Computed values

* ordered Hf0.5Zr0.5N in R-3m, interstitial S atom: r2SCAN change in the cell's net magnetic moment due to a single sulfur interstitial 0.00 Bohr magnetons
* Zr5O2N5 in C2/m, interstitial S atom: r2SCAN change in the cell's net magnetic moment due to a single sulfur interstitial 0.00 Bohr magnetons